First-principles data

We ran r2SCAN+rVV10 on the reaction SiF4(g) → SiF3* + F* (dissociative adsorption; SiF3 goes to the C atom and F to the Si atom) at an atom of a step's edge and a top atom bonded to it (bare Si and bare C) on otherwise H-covered 4H-SiC(000-1) with bilayer steps (2.62 nm² cell) and found that its r(Si-C), bond formed, in the product geometry is 1.81 Å and its r(F-Si), bond formed, in the product geometry is 1.62 Å.